Simulation summary

Crystal; Space group; Case; Theory; Ionization energy [eV]; observed
HfZrO₄; P2₁/c, monoclinic; (001) slab, slab thickness = 10.7 Å; DFT-r2SCAN; 6.8; -
TiO₂; Pnma, orthorhombic; (010) slab, slab thickness = 5.5 Å; RPBE+U; 7.7; TiO2 (anatase, I41/amd): ionisation energy 7.3 eV (valence band maximum relative to vacuum)